{"compound": "CaZn₃O₄", "space_group": "R-3m, no. 166", "method": "PET-OMat-S (machine-learned potential)", "bulk modulus [GPa]": 144}
{"compound": "Ag₂MgGeTe₄", "space_group": "I-4, no. 82", "method": "PET-MAD-S 1.6 (machine-learned potential)", "bulk modulus [GPa]": 42}
{"compound": "Zr₂MoPd", "space_group": "P4/mmm, no. 123", "method": "MACE-MPA-0 (machine-learned potential)", "bulk modulus [GPa]": 150}
{"compound": "MgBeGe2As4", "space_group": "I-4", "method": "PBEsol", "bulk modulus [GPa]": 65}
{"compound": "In₂Ga₂AlSb₅", "space_group": "I-4m2, no. 119", "method": "PBEsol", "bulk modulus [GPa]": 48}
{"compound": "K4BaSnSe2Te2", "space_group": "Pm", "method": "PBEsol", "bulk modulus [GPa]": 11}
{"compound": "Zr₄As₃PTe₂Se₂", "space_group": "P1, no. 1", "method": "PBEsol", "bulk modulus [GPa]": 101}
{"compound": "Hf₂Zr₂N₃", "space_group": "I4/mmm, no. 139", "method": "MACE-MPA-0 (machine-learned potential)", "bulk modulus [GPa]": 220}
{"compound": "TiCoNiAl", "space_group": "F-43m, no. 216", "method": "PBEsol", "bulk modulus [GPa]": 190}
{"compound": "Ti₄NiGaC₂", "space_group": "P-6m2, no. 187", "method": "PBEsol", "bulk modulus [GPa]": 166}
{"compound": "W₂MoGeC₄", "space_group": "P3m1, no. 156", "method": "HSE06", "bulk modulus [GPa]": 238}
{"compound": "AgNa₂YCl₆", "space_group": "R3, no. 146", "method": "PBEsol", "bulk modulus [GPa]": 29}
{"compound": "tetragonal SiS₂", "space_group": "I-42d, no. 122", "method": "PBEsol", "bulk modulus [GPa]": 27}
{"compound": "Li₂BeGeSe₄", "space_group": "I-4, no. 82", "method": "PBEsol", "bulk modulus [GPa]": 41}
{"compound": "Mg3AgZn2", "space_group": "P4/mmm", "method": "PET-MAD-S 1.6 (machine-learned potential)", "bulk modulus [GPa]": 58}
{"compound": "Mg2Hg2S2SeTe", "space_group": "Cm", "method": "SG4", "bulk modulus [GPa]": 48}